We ran HSE06-D3(BJ)//r2SCAN+rVV10 on MoO2Cl2 adsorbed on a full inhibitor layer of HCOOH (bound by HCOOH + OH* → CHO2* + H2O; 4.1 per nm²), less one molecule per cell, on a-SiO2 slab with 4.1 surface OH per nm² (1.45 nm² cell) (remark: not checked against measurements; one patch of a glass that a learned potential made; the slab has a lower form) and found that its adsorption energy for molecular (undissociated) adsorption, negative if favorable is -1.12 eV.